Calculated properties

SbBN2 (space group P-62m, no. 189) was studied in PBE, where its density of states within about 0.4 eV of the Fermi level equals 0.363 states/eV per atom.